DFT results

According to r2SCAN+rVV10, a rearranged model of F-containing a-HfO2 with O replaced at an areal density of 5.0 nm⁻² by 2 F per O (A = 1.20 nm² per surface cell) (remark: a rebuilt layer, which a real surface needn't reach; one patch of a glass that a learned potential made) has a mean net atomic charge (Bader) before modification, surface Hf that gains 1 added F neighbors of 2.72 e, a mean QTAIM (Bader) atomic charge of surface Hf in the modified surface, 1 added F attached of 2.76 e, a bond distance before modification, averaged over the intact back bonds to the F and O neighbors of surface Hf that goes on to bind 1 added F of 2.153 Å and an average bond length d_avg of unbroken back bonds to F and O (modified surface, surface Hf bonded to 1 added F) of 2.138 Å.

At the rev-vdW-DF2//r2SCAN+rVV10 level, the etch step (*O)2SiF2 + COF2(g) → (*O)SiF3 + *OCOF (COF2 breaking the Si-O back bond) on α-quartz SiO2(0001) with 9.7 F per nm² (1.44 nm² cell) (remark: r2SCAN+rVV10 missed its lab check on barriers) shows a forward barrier from the adsorbed state of 2.24 eV, a TS energy relative to isolated reactants of 2.04 eV, an E_a,rev of 1.35 eV and a ΔE‡_overall (maximum of E_j − E_i with state j after state i) of 2.24 eV.

At the DFT-PBEsol level, Cu4LaP3 (P4/nmm) (cell and coordinates from the r²SCAN meta-GGA) shows a ⟨v_F⟩ of 5.95 ×10⁵ m/s.

At the a collision-limit estimate on CCSD(T)//PBE0-D3(BJ) level, the gas-phase reaction [GaI3]2 → 2 GaI3 (remark: not checked against measurements) shows a common logarithm of an upper bound on the high-pressure-limit rate constant in s⁻¹ at 200 °C of 10.5, a common logarithm of an upper bound on the high-pressure-limit rate constant in s⁻¹ at 300 °C of 12.0 and a common logarithm of an upper bound on the high-pressure-limit rate constant in s⁻¹ at 400 °C of 13.1.

At the DD-PBE0 level, interstitial H in amorphous InGaZnO4 of low density (4.75 g/cm³) (168-atom sample no. 2, Fermi level at the conduction band minimum, against ½H2) (remark: a learned potential made the glass; the activation energy is too high, to judge by measurements) shows an E_f + E_m (lowest formation energy, long-range migration barrier), q = +1 of 1.40 eV.

At the DFT-r2SCAN level, Cu2LiSi (Fm-3m) (remark: not checked against measurements) shows a Li s-orbital share of the PDOS at E_F of 2 %, a percentage Li p character of the projected density of states at the Fermi level of 2 %, a Cu s-orbital share of the PDOS at E_F of 5 %, a percentage Cu p character of the projected density of states at the Fermi level of 9 %, a Cu d-state weight in the summed PDOS at E_F of 26 % and a Si s-orbital share of the PDOS at E_F of 4 %.

According to DLPNO-CCSD(T)/CBS//B3LYP-D4 plus ωB97M-V/SMD solvation, the aqueous cleavage of the Si-N bond of SiF3-NH2 (a cluster model of silicon nitride) by HF2⁻ (3 further explicit waters, etchant at 1 mol/L, associative path) (remark: this method missed its lab check; another path, with a much lower barrier, may be taken instead; ωB97M-V's Si-N barriers are far below those from measured etch rates) has a Gibbs free energy barrier at 25 °C (largest rise from the reactants or any preceding minimum) of 44.1 kJ mol⁻¹ and a base-10 logarithm of the per-bond Eyring rate in s⁻¹ at 25 °C and an etchant concentration of 1 mol L⁻¹ of 5.1.

According to BEEF-vdW on rev-vdW-DF2 geometries, an ordered monolayer of the phosphonic acid C18H39O3P (R-PO(OH)2 → RPO3* + H2, R = octadecyl) on bare TiN(100) (remark: this kind of calculation missed its lab check; at one density or more, includes a rearrangement of the surface) has a most stable coverage by energy per molecule (among 3.2, 3.74 and 4.48) of 3.20 molecules/nm².